First-principles data

AuGe₁₂Si₁₆P₃ (P1)
functional: r²SCAN
electron mass (along [011]): 0.15 m_e
electron mass (at 29° from [11−1]): 0.71 m_e
electron mass (at 13° from [1−11]): 1.1 m_e